Calculated properties

r2SCAN+rVV10 gives Ti-substituted Pbca Hf<sub>0.5</sub>Zr<sub>0.5</sub>O<sub>2</sub> (antipolar orthorhombic), Ti/(all cations) = 12.5% (clamped to the polar phase's (111) plane at -2% biaxial strain, in its own lowest orientation, one quasi-random Hf14Zr14Ti4O64 cell) an effective coordination number of Ti of 6.4, an average bond length l<sub>av</sub> of Ti of 2.027 Å, an effective coordination number of Hf of 6.8, an average bond length l<sub>av</sub> of Hf of 2.118 Å, an effective coordination number of Zr of 6.8 and an average bond length l<sub>av</sub> of Zr of 2.130 Å.